Simulation summary

gaseous TeMe(NHMe), name: methyl(methylamido)tellurium; ωB97M-V//ωB97X-D3(BJ); Te 5p share of the orbital emptied by vertical ionization 94 %; root-mean-square radius of the orbital emptied by vertical ionization 1.6 Å
gaseous TeBr, name: tellurium monobromide; ωB97M-V//ωB97X-D3(BJ); Te 5p share of the orbital emptied by vertical ionization 86 %; Br 4p share of the orbital emptied by vertical ionization 14 %; root-mean-square radius of the orbital emptied by vertical ionization 1.8 Å
gaseous TeHEt, name: ethylhydridotellurium; ωB97M-V//ωB97X-D3(BJ); Te 5p share of the orbital emptied by vertical ionization 97 %; root-mean-square radius of the orbital emptied by vertical ionization 1.6 Å
gaseous Te(OEt)2, name: diethoxotellurium; ωB97M-V//ωB97X-D3(BJ); Te 5p share of the orbital emptied by vertical ionization 88 %; O 2p share of the orbital emptied by vertical ionization 8 %; root-mean-square radius of the orbital emptied by vertical ionization 1.7 Å
gaseous Te(vinyl)Cl, name: chloro(vinyl)tellurium; ωB97M-V//ωB97X-D3(BJ); Te 5p share of the orbital emptied by vertical ionization 76 %; C 2p share of the orbital emptied by vertical ionization 16 %; Cl 3p share of the orbital emptied by vertical ionization 8 %; root-mean-square radius of the orbital emptied by vertical ionization 1.9 Å